Calculated properties

Task: estimate the TASK on r2SCAN geometries result for Zn₂SnO₄ (P₄₁₂₂) containing 7.7×10²⁰ cm⁻³ substitutional Si on Zn sites (3.12% site fraction) (charge-neutral periodic doping, site bonded to 4 oxygen atoms, cell fixed to the undoped r2SCAN lattice, dopant site symmetry 2, no spin-orbit interaction) (remark: not checked against measurements; another form is close in energy, and other methods may prefer it).
Answer: shift on doping of the lowest level into which the valence band edge splits -0.094 eV, spectral weight of the lowest level into which the valence band edge splits 36 %, shift on doping of the second-lowest level into which the valence band edge splits 0.024 eV and spectral weight of the second-lowest level into which the valence band edge splits 54 %

Q: What does LAK on r2SCAN geometries give for InP:Hg (F-43m, [Hg] = 1.2×10²¹ cm⁻³, 6.25% of the In sublattice) (without spin-orbit coupling, r2SCAN+rVV10 cell size and shape kept as before doping, periodically spaced neutral dopants) (remark: not checked against measurements)?
A: The shift on doping of the lowest level into which the valence band edge splits is -0.655 eV, the spectral weight of the lowest level into which the valence band edge splits is 8 %, the shift on doping of the second-lowest level into which the valence band edge splits is 0.202 eV and the spectral weight of the second-lowest level into which the valence band edge splits is 91 %.

Task: estimate the TASK on r2SCAN geometries result for 3C-SiC (space group F-43m) doped with 1.5×10²¹ cm⁻³ Cd occupying 3.12% of the Si sites (periodically repeated neutral dopants, lattice constants fixed at the undoped r2SCAN values, no SOC) (remark: not checked against measurements; the valence band edge is ill-defined).
Answer: shift on doping of the lowest level into which the valence band edge splits (majority spin) -0.396 eV, spectral weight of the lowest level into which the valence band edge splits (majority spin) 45 %, shift on doping of the second-lowest level into which the valence band edge splits (majority spin) 0.278 eV and spectral weight of the second-lowest level into which the valence band edge splits (majority spin) 50 %

Q: What does HSE06 on r2SCAN geometries give for the P63mc phase of ZnO incorporating 2.6×10²¹ Mn atoms per cm³ in place of 6.25% of its Zn atoms (periodically repeated neutral dopants, lattice constants fixed at the undoped r2SCAN values, no SOC) (remark: not checked against measurements; the valence band edge is ill-defined)?
A: The shift on doping of the lowest level into which the valence band edge splits (majority spin) is -0.131 eV, the spectral weight of the lowest level into which the valence band edge splits (majority spin) is 62 %, the shift on doping of the second-lowest level into which the valence band edge splits (majority spin) is 0.931 eV and the spectral weight of the second-lowest level into which the valence band edge splits (majority spin) is 28 %.

Q: What does r²SCAN give for substitutionally Mo-doped MgZnO₂ (Pmc21, 12.5% of Zn sites, 2.6×10²¹ cm⁻³) (ordered alloy host, neutral dopants in a periodic supercell, lattice fixed at undoped r2SCAN values, C_s site, without spin-orbit coupling) (remark: not checked against measurements; the host is distorted throughout the cell; another form is close in energy, and other methods may prefer it; the valence band edge is ill-defined)?
A: The shift on doping of the lowest level into which the valence band edge splits (majority spin) is -0.535 eV, the spectral weight of the lowest level into which the valence band edge splits (majority spin) is 14 %, the shift on doping of the second-lowest level into which the valence band edge splits (majority spin) is -0.072 eV and the spectral weight of the second-lowest level into which the valence band edge splits (majority spin) is 38 %.

Q: What does LAK on r2SCAN geometries give for BP (F-43m) with Ge on 6.25% of the P sites (2.7×10²¹ cm⁻³) (periodic array of neutral dopants, at the undoped r2SCAN lattice, no spin-orbit coupling) (remark: not checked against measurements)?
A: The shift on doping of the lowest level into which the valence band edge splits is -1.292 eV, the spectral weight of the lowest level into which the valence band edge splits is 9 %, the shift on doping of the second-lowest level into which the valence band edge splits is 0.333 eV and the spectral weight of the second-lowest level into which the valence band edge splits is 89 %.

Q: What does LAK on r2SCAN geometries give for Sn-doped MgZnO₂ (Pmc2₁) with 3.12% of the Zn sites replaced by Sn (6.6×10²⁰ cm⁻³) (neutral dopants arranged periodically in an ordered alloy, fixed undoped r2SCAN cell, without spin-orbit interaction) (remark: not checked against measurements)?
A: The shift on doping of the lowest level into which the valence band edge splits is -0.226 eV, the spectral weight of the lowest level into which the valence band edge splits is 7 %, the shift on doping of the second-lowest level into which the valence band edge splits is -0.027 eV, the spectral weight of the second-lowest level into which the valence band edge splits is 31 %, the shift on doping of the third-lowest level into which the valence band edge splits is 0.016 eV and the spectral weight of the third-lowest level into which the valence band edge splits is 57 %.

Task: estimate the r²SCAN result for Mo-doped MgZnO₂ (Pmc2₁) with 3.12% of the Zn sites replaced by Mo (6.6×10²⁰ cm⁻³) (ordered alloy, periodic array of neutral dopants, at the undoped r2SCAN lattice, site symmetry 1, no spin-orbit coupling) (remark: not checked against measurements; another form is close in energy, and other methods may prefer it).
Answer: shift on doping of the lowest level into which the valence band edge splits (majority spin) -0.090 eV, spectral weight of the lowest level into which the valence band edge splits (majority spin) 34 %, shift on doping of the second-lowest level into which the valence band edge splits (majority spin) 0.039 eV and spectral weight of the second-lowest level into which the valence band edge splits (majority spin) 55 %